compound; symmetry; system; functional; remark; result
AuAl2; Fm-3m; Sn on Au's site, rich limits set by the pure elements or spontaneous vacancies, ignoring other compounds; RPBE on r2SCAN geometries; not checked against measurements; "solution energy (Au-rich, Sn from bulk Sn) 2.14 eV; solution energy (Al-rich, Sn from bulk Sn) 0.88 eV"
Ga2O3 in non-crystalline form; -; one Ar atom, lowest-energy interstitial site of one cell, centre 2.62 Å from the nearest pristine host atom, shortest contact with the host Ar···O 2.85 Å; r2SCAN on r2SCAN+rVV10 geometries; "not checked against measurements; a learned potential made the glass"; solution energy (from the free gas, negative if bound) 0.52 eV
NiAl; Pm-3m; Cr on Al's site, rich limits set by the pure elements or spontaneous vacancies, ignoring other compounds; r2SCAN meta-GGA; not checked against measurements; "solution energy (Ni-rich, Cr from bulk Cr) 0.26 eV; solution energy (Al-rich, Cr from bulk Cr) 1.32 eV"
TaB2; P6/mmm, #191; substitutional niobium impurity at the tantalum site; r2SCAN meta-GGA; "not checked against measurements; the ideal crystal is unstable in this method"; solution energy (against bulk Nb and bulk Ta) -0.27 eV
amorphous LaAlO3; -; one N2 molecule, at one cell's lowest site, centred 1.9 Å from the nearest atom of the undisturbed glass, closest contact N to O 2.63 Å; r2SCAN+rVV10; "not checked against measurements; a learned potential made the glass; bonds of the glass change"; "solution energy (from the free gas, negative if bound) 0.60 eV; zero-point correction to the solution energy 0.06 eV"
V2N; P-31m, #162; substitutional cadmium impurity at the nitrogen site, most favorable crystallographically distinct site, rich conditions limited only by the pure elements or spontaneous vacancies, no other intermetallics or compounds included; RPBE on r2SCAN geometries; not checked against measurements; "solution energy (V-rich, Cd from bulk Cd) 6.29 eV; solution energy (N-rich, Cd from bulk Cd) 8.83 eV"
HfB2; P6/mmm, #191; nitrogen interstitial defect, ground-state site, N–B coordination number 2, nitrogen uptake from NH3 with H2 evolution; RPBE on rescaled r2SCAN geometries; not checked against measurements; "solution energy (without zero-point energy) 4.79 eV; solution energy (with zero-point energy from r2SCAN) 4.41 eV"
Ni2Al3; P-3m1, #164; substitutional scandium impurity at the aluminum site, most favorable crystallographically distinct site, rich conditions limited only by the pure elements or spontaneous vacancies, no other intermetallics or compounds included; optB86b-vdW on r2SCAN geometries; not checked against measurements; "solution energy (Ni-rich, Sc from bulk Sc) -0.41 eV; solution energy (Al-rich, Sc from bulk Sc) 0.62 eV"